Calculated properties

We ran PBEsol on Hg3Zn4Te7 (Cm) and found that its shear modulus (Hill average) is 18.93 GPa, its Young's modulus (Hill average) is 49.96 GPa and its Poisson's ratio (Hill average) is 0.320.
We ran MACE-MPA-0 (machine-learned potential) on a trigonal Cd1 Cl6 Cs1 Tl1(11-20) slab (P312, no. 149) (6.8 Å thin film) and found that its surface energy is 0.07 J/m².
When a neutral Au(Pd) center in orthorhombic Au5 Pd2 Zn1 (Pbam, no. 55) (supercell size: 32 atoms) is calculated with HSE06, the density of states within about 0.4 eV of the Fermi level is 0.210 states/eV per atom.
When orthorhombic Ag2 Ga2 Se1 Te3 (Fmm2, no. 42) is calculated with PBEsol, the density of states within about 0.4 eV of the Fermi level is 0.135 states/eV per atom and the energy of mixing from AgGaTe2 and AgGaSe2 in the P-4m2 structure is 7.745 meV/atom.
When monoclinic As1 Cd1 Ge1 P1 (C2, no. 5) is calculated with r2SCAN, the lattice constant a is 8.292 Å, the lattice constant b is 11.07 Å and the lattice constant c is 5.822 Å.
We ran r2SCAN on a Fe(Cr) center in rhombohedral Cr1 Hf2 Mo3 (R-3m, no. 166) (1-in-4 replacement) (remark: doubtful) and found that its density of states within about 0.4 eV of the Fermi level is 0.630 states/eV per atom, its spin polarisation near the Fermi level is 3.90 %, its net spin moment of the cell is 0.304 μB and its largest spin moment on one atom is 2.459 μB.
We ran MACE-MPA-0 (machine-learned potential) on a neutral Rh(Co) center (next to 11 Co and 1 Rh) in tetragonal Co8 Rh1 (I4/mmm, no. 139) (27-atom host supercell, Rh-rich regime) and found that its defect formation energy is 0.28 eV.
When the (010) surface of HfSnO4 (P2/c) (11.5 Å film) is calculated with LDA, the ionization potential is 7.34 eV.
When a Bi(Ge) center (4-fold site) in tetragonal germanium nitride (Ge3N4) (I4_1/amd, no. 141) (1-in-12 replacement) is calculated with PBEsol, the substitution energy is 3.71 eV.
We ran OFR2 on W substituting for V (site 2 of 4) in HfTa3V4C8 (Pm) (1 in 8) (remark: doubtful: it includes the strain energy of another functional's geometry) and found that its substitution energy is 1.20 eV.
When Sr2Zn4GeSi3 (P-4m2) is calculated with PBEsol, the density of states within about 0.4 eV of the Fermi level is 0.200 states/eV per atom.
We ran LDA on a neutral Ni-on-Cu antisite in RuNiCu (P3m1) (27-atom cell) and found that its density of states within about 0.4 eV of the Fermi level is 1.260 states/eV per atom.
We ran TM on a (001) film of CrPd4 (about 8 Å thick) (remark: not the ground state) and found that its density of states within about 0.2 eV of the Fermi level is 1.109 states/eV per atom, its spin polarisation near the Fermi level is 53.66 % and its largest spin moment on one atom is 3.432 μB.
When a neutral Rh vacancy (site 2 of 3) in Rh3NiAl6 (P3m1) (30-atom cell, from the pure elements) is calculated with r2SCAN, the defect formation energy is 2.36 eV.
When orthorhombic ordered Cd0.5Zn0.5Te (Pmc2_1, no. 26) is calculated with GW (G0W0 from r²SCAN), the calculated smallest direct gap is 2.012 eV.
We ran HSE06 on a tetragonal Mo1 Ta2(110) slab (I4/mmm, no. 139) (11.3 Å thin film) and found that its work function is 4.81 eV.
We ran r²SCAN+rVV10 on a neutral Pt vacancy (site 4 of 4) in Pt4S3Te5 (P3m1) (36-atom cell) and found that its density of states within about 0.4 eV of the Fermi level is 0.372 states/eV per atom.
When the (110) surface of BaCa4Zn (P4/mmm) (8.1 Å film) is calculated with r²SCAN+SOC (remark: doubtful), the density of states within about 0.2 eV of the Fermi level is 1.158 states/eV per atom.
When a (110) film of ErPd2Sn (about 9 Å thick, with Y for the outermost Er) is calculated with r2SCAN (remark: doubtful), the density of states within about 0.2 eV of the Fermi level is 0.846 states/eV per atom and the spin polarisation near the Fermi level is -32.90 %.
When the (110) surface of RhAuCuZn (F-43m) (8.5 Å film) is calculated with PBEsol, the density of states within about 0.2 eV of the Fermi level is 0.375 states/eV per atom.
We ran HISS on a Pb(In) center (11-fold site) in hexagonal Au4 Ba1 In6 (P-6m2, no. 187) (1-in-18 replacement) (remark: doubtful) and found that its density of states within about 0.4 eV of the Fermi level is 0.337 states/eV per atom.
When an I(Te) center in tetragonal Sn3 Te1 (P4/mmm, no. 123) (1-in-8 replacement) is calculated with r²SCAN+D3(BJ), the substitution energy is 0.25 eV.
We ran r²SCAN+SOC on a Zn(Mg) center in tetragonal Mg2 Pd9 Ta1 (P4/mmm, no. 123) (1-in-8 replacement) and found that its density of states within about 0.4 eV of the Fermi level is 0.650 states/eV per atom.
When monoclinic B1 Cu1 S1 Se1 (Cc, no. 9) is calculated with PBEsol, the volume is 15.1 Å³ per atom.